Calculated properties

rev-vdW-DF2 gives Mo(H2O)(NH2) on Mo/N-terminated β-Mo2N(001) a nearest-neighbour distance from adsorbate Mo to surface Mo of 2.26 angstrom, a nearest-neighbour N_ads–Mo_surf distance of 2.15 angstrom, an intramolecular Mo–N bond length of the adsorbed species of 2.09 angstrom, an intramolecular N–H bond length of the adsorbed species of 1.03 angstrom, an intramolecular Mo–O bond length of the adsorbed species of 2.22 angstrom and a largest O-H bond length inside the adsorbate of 0.99 angstrom. a collision-limit estimate on ωB97M(2)//PBE0-D3(BJ) gives the gas-phase reaction MoCl5Br → MoCl5 + Br (remark: not checked against measurements) a log10 of an upper bound on the high-pressure rate constant in s⁻¹ at 200 °C of 9.1, a log10 of an upper bound on the high-pressure rate constant in s⁻¹ at 300 °C of 10.5 and a log10 of an upper bound on the high-pressure rate constant in s⁻¹ at 400 °C of 11.4. RPBE//rev-vdW-DF2 predicts that the dissociation of Al(CH3CH(CH2)CH3)2(Me-amd)* into Al(CH3CH(CH2)CH3)(Me-amd)* and CH3CH(CH2)CH3* on Al/Ir-terminated IrAl(110) (Me-amd: N,N'-dimethylacetamidinate) (remark: this method puts whole depositions too far uphill) has a reaction energy with each species adsorbed separately of -0.78 eV. HSE06 on r2SCAN geometries predicts that a Zn atom (bonded to 4 O; 3.11 Å from the defect) at an O vacancy holding two H (charge +2; as one H on metal and a hydroxyl; the missing O was bonded to 1 In, 1 Ga and 1 Zn; nearest metals Ga at 1.6 Å, Zn at 2.0 Å, Zn at 3.0 Å, In at 3.0 Å and In at 3.6 Å) in InGaZnO4 in a low-density amorphous state at 5.24 g/cm³ (remark: such values missed their lab check; a learned potential made the glass) has a C_Q(⁶⁷Zn) of 32.3 MHz. RPBE ΔSCF on r2SCAN+rVV10 geometries gives a C atom (in C6H18HfN3; bonded to 3 H and N; one of 6 alike) of the adsorbed product of the step Hf(NMe2)4 → Hf(NMe2)3* + NMe2* on bare W(110) (coverage 0.88 per nm²) (remark: not checked against measurements; the product may have lower forms) a C 1s core-level shift relative to C bonded to 3 H and N in gas-phase Hf(NMe2)4 (adsorbate-free surface's work function added) of -0.77 eV. r²SCAN predicts that an Cu atom inserted into amorphous Ta4N5 (atom relaxed after insertion at the largest voids, unweighted mean over sites) (remark: not checked against measurements; a learned potential made the glass; the glass settled further at some sites) has an E_sol (ref. bulk Cu) of 0.99 eV. r2SCAN ΔSCF on r2SCAN+rVV10 geometries gives a C atom (bonded to N and 2 C; C-N 1.37 Å, C-C 1.40 to 1.41 Å) of intact adsorbed benzotriazole on adsorbate-free Cu(111) (coverage = 1.14/nm2) (remark: its lab check passed, but had no case like this) a BE(C 1s) relative to the Fermi edge with single-line experimental calibration of 285.80 eV. transition-state theory on rev-vdW-DF2//r2SCAN+rVV10 predicts that the reaction [C6H17N2Si]* + Hf(NEtMe)4 → NEtMe* + [C6H17N2Si]Hf(NEtMe)3* (Hf(NEtMe)4 = tetrakis(ethylmethylamido)hafnium) at a full inhibitor layer of bis(dimethylamino)dimethylsilane (bound by SiMe2(NMe2)2 → SiC6H17N2* + ½ H2; 1.9 per nm²) on clean ruthenium (0001) surface (1.57 nm² periodic slab, gas held at 10 Pa) (remark: not checked against measurements; from a constrained structure, not a true saddle; the final products' energy is unknown; with estimated vibrations) has a log10 of the net rate per site in s⁻¹ at 150 °C, ignoring competing reactions of -38.1, a log10 of the net rate per site in s⁻¹ at 250 °C, ignoring competing reactions of -32.2 and a log10 of the net rate per site in s⁻¹ at 350 °C, ignoring competing reactions of -28.1. r²SCAN gives a Ga atom (bonded to 4 O; 3.61 Å from the defect) at an O vacancy holding one H (charge -1; as H on metal; the missing O was bonded to 1 In and 2 Ga; nearest metals Ga at 1.5 Å, Ga at 1.7 Å, In at 2.7 Å, Zn at 3.1 Å and In at 3.5 Å) in a-In–Ga–Zn–O with cation ratio In:Ga:Zn = 1:3:2 (remark: not checked against measurements; a learned potential made the glass; metals trap two of the electrons, and in HSE06 such forms are almost never as stable as charge +1; without the cell's charged background, about 0.2 eV higher per unit of positive charge; with the core hole its sign may differ) an initial-state Ga 1s binding energy relative to the average for gallium in the defect-free film of 0.24 eV and an initial-state chemical shift of the Ga 1s XPS binding energy from the same atom's defect-free value of -0.06 eV. PBE0-D3(BJ)//ωB97X-D3(BJ) gives the gas-phase abstraction pathway from Al(CH3)3 + OH to Al(CH2)(CH3)2 + H2O (remark: the same calculation in ωB97M-V missed its lab check on activation energies; the saddle lies below the separated products) an activation enthalpy ΔH‡ at 298 K for the doublet pathway from isolated reactants of -113.2 kJ/mol. LAK on r2SCAN geometries predicts that a Ga atom (bonded to 4 O; 3.81 Å from the defect) at interstitial H (charge -1; as H on metal; nearest metals Ga at 1.7 Å, Ga at 1.8 Å, Ga at 2.3 Å, Ga at 2.8 Å and In at 3.3 Å) in amorphous indium gallium oxide with an atomic In:Ga ratio of 1:5 (remark: such values missed their lab check; a learned potential made the glass; usually not the lowest form at this charge) has a ⁷¹Ga C_Q of -18.2 MHz. rev-vdW-DF2 gives CH3OH_ads on molybdenum (111) an adsorption-induced change in zero-point energy of 0.03 eV, a net Bader charge of the adsorbate of -0.06 e, an adsorption-induced work function change at a coverage of one adsorbate per 1.2 nm² of -0.45 eV and a maximum harmonic vibrational wavenumber of the adsorbate of 3308 cm^-1.